Formula; Symmetry; System; Functional; Remark; Result
MnIrCoGe (manganese iridium cobalt germanide); F-43m, #216; at 3 GPa; GGA-PBEsol; -; atomic volume 12.6 Å^3/atom
MgCd3S4 (magnesium cadmium sulfide); R3m, #160; -4.5% biaxial strain in the (10-10) plane; r²SCAN; without LO-TO splitting; highest optical phonon frequency at Γ 385 cm⁻¹
KInO2 (potassium indium oxide); P63/mmc, #194; -1% biaxial strain in the (11-20) plane; N12; -; "min. optical phonon freq. at Γ (imag. as negative) 57.23 cm⁻¹; mean clamped-ion dielectric constant 3.702; long-wavelength refractive index n∞ averaged over polarisation directions 1.924"
InBN2; P-4m2, #115; -0.75% biaxial strain in the (110) plane; r²SCAN; -; atomic volume 10.0 Å^3/atom
Fe2Ga2S5 (iron gallium sulfide); P-3m1, #164; -; rVV10; not the ground state; "near-Fermi-level density of states (DOS, window half-width ≈ 0.2 eV) 0.835 states/eV per atom; spin polarization P close to the Fermi level -64.00 %; maximum site-projected spin moment 3.241 μB"
Y2TeSeF2; C2/m, #12; -; r2SCAN+D3(BJ)-ATM; doubtful; ε(0) 17.4
LaPd2Sn; R-3m; -; SCAN+rVV10; -; heat of formation -0.90 eV/atom
MoSi2-type Zr2Pd; I4/mmm, #139; +4.5% shear strain between [110] and [001]; EAM (force field); without LO-TO splitting; highest optical phonon frequency at Γ 187 cm⁻¹